* CuZr (space group Pm-3m): MEAM (force field) total-energy difference E − E_Cm 34.73 meV atom⁻¹
* Sr2SnTiO6 (space group Amm2): LDA+U calculated band gap 2.1 eV
* α-pearl ash (space group P63/mmc), +3% uniaxial strain along [0001]: PBE unit-cell edge length a 5.752 Å, unit cell dimension c 7.349 Å, ρ 2.179 g cm⁻³, mean nearest-neighbor separation 1.808 Å, shortest K–neighbor distance in the first coordination shell 2.727 Å, maximum first-shell K–neighbour separation r_max 2.898 Å; vs experiment: unstrained K2CO3 (monoclinic, P21/c): density 2.428 g/cm³ (292 K); unstrained K2CO3 (α, P63/mmc): a = 5.66 Å (773 K)
* ZrCoBi (space group F-43m), -1.5% uniaxial strain along [110]: B3LYP calculated band gap 1.8 eV